Computed values

- dissociative ionization of gaseous CdBr by electron impact to form Cd⁺ + Br + 2 e⁻: B2GP-PLYP-D3(BJ)//ωB97X-D3(BJ) (remark: not checked against measurements) thermochemical threshold energy at 0 K 10.29 eV
- neutral loss of SiH₃ on electron ionization of gaseous Ga(SiH₃)₂ (products: Ga(SiH₃)⁺ + SiH₃ + 2 e⁻): CCSD(T)//ωB97X-D3(BJ) (remark: not checked against measurements) thermochemical threshold energy at 0 K 8.86 eV
- ilmenite BaSnO₃, at zero stress: DFT (LDA) (remark: not checked against measurements; the ilmenite-type cell's phonons weren't tested) energy relative to the perovskite phase 556.6 meV per formula unit
- freestanding (1̄11)-oriented monoclinic Hf₀.₅Zr₀.₅O₂ (P21/c) thin film with a thickness of 3 cation layers, layered order with Hf and Zr each on every other plane, no surface passivation: r2SCAN+rVV10 (remark: not checked against measurements) mean bond length in cation layer 1 (counted from the surface, mean of both faces) 2.114 Å, mean bond length in cation layer 2 (counted from the surface, mean of both faces) 2.134 Å